Computed values

HSE06 predicts that Cu_i in baddeleyite-type HfO2 (in its lowest form at each charge) (remark: not checked against measurements) has a lowest principal value of the elastic dipole (positive if it expands the crystal) (charge +1, Fermi level at the valence band top) of 3.9 eV, a middle principal value of the elastic dipole (positive if it expands the crystal) (charge +1, Fermi level at the valence band top) of 8.1 eV and a highest principal value of the elastic dipole (positive if it expands the crystal) (charge +1, Fermi level at the valence band top) of 12.9 eV. HSE06 gives Co on Si's site in 4H-SiC (P63mc) (in its lowest form at each charge) (remark: not checked against measurements) a lowest principal value of the elastic dipole (positive if it expands the crystal) (charge 0) of -0.9 eV, a middle principal value of the elastic dipole (positive if it expands the crystal) (charge 0) of -0.9 eV and a highest principal value of the elastic dipole (positive if it expands the crystal) (charge 0) of 8.2 eV. HSE06 gives Zn_i in w-AlN (in the lowest form on its migration path) (remark: a rival form or path lies close; not checked against measurements) a lowest principal value of the elastic dipole (positive if it expands the crystal) (charge +2, Fermi level at the valence band top) of 7.5 eV, a middle principal value of the elastic dipole (positive if it expands the crystal) (charge +2, Fermi level at the valence band top) of 9.9 eV and a highest principal value of the elastic dipole (positive if it expands the crystal) (charge +2, Fermi level at the valence band top) of 26.8 eV.